Computed values

With RPBE//r2SCAN+rVV10, we obtain for the removal of one surface atom as NH3(g) on (0001) surface of GaN, three quarters of its topmost gallium atoms capped by OH and the remainder by H2O, following adsorption of 5.7 HCl per square nanometer (in-plane supercell area: 1.05 nm2) (remark: not checked against measurements; a rebuilt layer, which a real surface needn't reach; an upper bound; the polar slab has an unscreened field; the starting surface has a lower form) a removal energy at the easiest site found, with any ligands taken from the surface of 0.91 eV.